We ran harmonic transition-state theory on RPBE//rev-vdW-DF2 on the reaction Al(N(CH3)2)3* + NiCl2* → Al(N(CH3)2)3Cl* + NiCl* on Al/Ni-terminated NiAl(110) (remark: only an estimate, as no saddle converged) and found that its log10 of the forward rate constant in s⁻¹ (200 °C, per site at unit coverages) is 0.4, its log10 of the forward rate constant in s⁻¹ (300 °C, per site at unit coverages) is 2.3, its log10 of the forward rate constant in s⁻¹ (400 °C, per site at unit coverages) is 3.6 and its log10 of the backward rate constant in s⁻¹ (300 °C, per site at unit coverages) is 9.5. When the gas-phase dissociative ionization e⁻ + SiCl2(py) → SiCl(py)⁺ + Cl + 2 e⁻ (py: pyridine) is calculated with ωB97M-V//ωB97X-D3(BJ) (remark: not checked against measurements), the thermochemical threshold energy at 0 K is 9.95 eV.